Simulation summary

Calculations on Ba2NiPdZn6 (Fm-3m) with DFT (r2SCAN) yield a formation energy of -0.29 eV per atom.
Calculations on Sc2HfRh3 (P4/mmm) with DFT (r2SCAN) yield a formation energy of -1.02 eV per atom.
With DFT (r2SCAN), we obtain for Mn2Co4GaSn (R-3m) a formation energy of -0.16 eV per atom.
Calculations on NaPd5As2 (Immm) with DFT (r2SCAN) yield a formation energy of -0.42 eV per atom.
With DFT (r2SCAN), we obtain for Li2Ca2Si2O7 (P6122) a formation energy of -3.05 eV per atom.
With r²SCAN+U, we obtain for Mn2PaO6 (I4/mmm) a formation energy of -2.60 eV per atom.
With r²SCAN+rVV10, we obtain for KLiSb2Cl8 (P-1) a formation energy of -1.43 eV per atom.
Calculations on C8H14CoO12 (P-1) with r²SCAN+U+rVV10 yield a formation energy of -0.87 eV per atom.
With DFT (r2SCAN), we obtain for Ba3Lu2Zn5O11 (F-43m) a formation energy of -2.53 eV per atom.
Calculations on C6H4N2O7U (P212121) with r²SCAN+rVV10 yield a formation energy of -1.06 eV per atom.
With DFT (r2SCAN), we obtain for Ag3PS3 (P21/c) a formation energy of -0.17 eV per atom.
With r²SCAN+rVV10, we obtain for Ba2AlPuS5 (Cmc21) a formation energy of -2.08 eV per atom.